diffusion Monte Carlo on cohesion (with LDA's fixed nodes, against r²SCAN+rVV10) predicts that BaTe3 [P-421m, no. 113] has a DMC correction to the cohesive energy of -0.10 eV atom⁻¹.